Rb2K2AuBr2Cl (P2/m); r²SCAN; volume: 38 Å³/atom
tetragonal CaLaNi4As4 (P4/mmm); r²SCAN; bulk modulus: 98 GPa
LiAgPb2S3 (Cm); GGA-PBEsol; formation energy: -0.6 eV/atom
rhombohedral NbSi3C4 (R3m); r²SCAN; formation energy: -0.1 eV/atom